DFT results

| formula | case | functional | remark | Si-F distance at the transition state (a bond that the reaction forms) [Å] | N-H distance at the transition state (a bond that the reaction forms) [Å] | scissile F–H bond length in the transition structure [Å] | scissile Si–N bond length in the transition structure [Å] | lower bound on the magnitude of the TS imaginary frequency [cm^-1] |
|---|---|---|---|---|---|---|---|---|
| β-Si$_3$N$_4$(0001) at surface densities of 6.0 Cl nm⁻² and 6.0 NH nm⁻² | etch step (*N)SiCl3 + HF(g) → *NH + SiCl3F(g) (HF breaking the last Si-N back bond; once the site has reacted with 2 HCl), computational cell spanning 1.50 nm² in the surface plane | r2SCAN+rVV10 | includes the strain of a crowded layer | 2.73 | 1.18 | 1.28 | 1.85 | 387 |